Computed values

BLYP predicts that RbLiSiF₆ (P312) has a volume of 16 Å³/atom.

DFT-HSE06 predicts that HfFePd6 (P4/mmm) (-2.4% biaxial strain in the (001) plane) has a calculated band gap of 0.0 eV.